aluminum arsenide, Al on the As site (AlAs), charge +4, atom: Al with 3 As at 2.63 Å and 6 Al at 2.85 to 3.24 Å, part of the defect; r2SCAN meta-GGA; ground-state Bader charge of Al: 0.90 e; shift in the QTAIM atomic charge of Al from its value in the defect-free crystal: -1.09 e
TiN(111), with a full layer of NH in the places of the next N, Al atom (bonded to 3 C, and to N of the surface) of intact adsorbed AlMe3, coverage 1.08 per nm²; r2SCAN on r2SCAN+rVV10 geometries (remark: an idealized termination; the hole is probably overscreened in this small cell); Bader charge of Al with the core hole (hole charge included): 2.37 e; Bader electron gain ΔN of the adsorbate in response to core ionization (overestimates the transferred charge): 0.37
amorphous Al2O3 layer between (001)-oriented TaN electrodes, Al atom (bonded to 4 O at 1.73 to 1.81 Å; 3.4 Å into the amorphous Al2O3 from the electrode's outer plane) in a stack; r2SCAN meta-GGA (remark: one small model of the interface; the stack has a lower, rebuilt form); ground-state Bader charge of Al: 2.58 e; number of electrons gained by the core-ionized atom in bands within ~1 eV of E_F: 0.08
clean (-111) face of ZrO2 in the monoclinic phase, Al atom (bonded to O and 2 C, and to O of the surface) of intact adsorbed AlMe2(OiPr), coverage 0.75 per nm²; r2SCAN on r2SCAN+rVV10 geometries; ground-state Bader charge of Al: 2.36 e; Bader charge of Al with the core hole (hole charge included): 2.57 e; Bader electron gain ΔN of the adsorbate in response to core ionization (overestimates the transferred charge): 0.21
hydroxylated α-Al2O3(1-102) surface with 4.1 terminal and 4.1 bridging OH groups per nm², surface Al atom (bonded to 5 O, and to S of the adsorbate; 1.5 Å below the adsorbate-free surface's top heavy atom) beside reacted EtSH (split into C2H5S (on Al) and H (on O)), coverage 0.82 per nm²; r2SCAN on r2SCAN+rVV10 geometries (remark: other products may be lower); ground-state Bader charge of Al: 2.48 e; Bader charge of Al with the core hole (hole charge included): 2.77 e
amorphous Al2O3 between W(110) electrodes with 6.2 more O per nm², Al atom (bonded to 5 O at 1.81 to 1.94 Å; 2.3 Å from the defect's centre; 3.4 Å into the amorphous Al2O3 from the electrode's outer plane) at an O vacancy (3.8 Å into the amorphous Al2O3 from the electrode's outer plane) in a stack; r2SCAN meta-GGA (remark: one small model of the interface; the stack has a lower, rebuilt form; includes a wider rearrangement of the stack; a lower structure may be missing); ground-state Bader charge of Al: 2.58 e; number of electrons gained by the core-ionized atom in bands within ~1 eV of E_F: 0.16
AlN(0001) with 3/4 ML of F (1 ML = one per top-layer Al atom), surface Al atom (bonded to 3 N; 2.0 Å below the adsorbate-free surface's top heavy atom) beside intact adsorbed acetylacetone (enol), coverage 1.00 per nm²; r2SCAN on r2SCAN+rVV10 geometries (remark: the slab has an unscreened polarization field; a bond of the surface opens); ground-state Bader charge of Al: 2.37 e; Bader charge of Al with the core hole (hole charge included): 2.59 e
hafnium silicate (I4_1/amd), Al–Ti complex (AlSi–TiHf), charge -1, atom: Al with 4 O at 1.72 to 1.75 Å, part of the defect; r2SCAN meta-GGA; ground-state Bader charge of Al: 2.46 e
pristine anatase TiO2(101), Al atom (bonded to 3 Cl, and to O of the surface) of intact adsorbed AlCl3, coverage 0.86 per nm²; r2SCAN on r2SCAN+rVV10 geometries; ground-state Bader charge of Al: 2.41 e; Bader charge of Al with the core hole (hole charge included): 2.65 e; Bader electron gain ΔN of the adsorbate in response to core ionization (overestimates the transferred charge): 0.23
Si(100)-(2×1) with the dangling bond of every dimer atom saturated by one F, Al atom (bonded to 3 C, and to F of the surface) of intact adsorbed AlMe3, coverage 0.85 per nm²; r2SCAN on r2SCAN+rVV10 geometries (remark: at best metastable, as a reacted form is lower); ground-state Bader charge of Al: 2.30 e; Bader charge of Al with the core hole (hole charge included): 2.37 e; Bader electron gain ΔN of the adsorbate in response to core ionization (overestimates the transferred charge): 0.14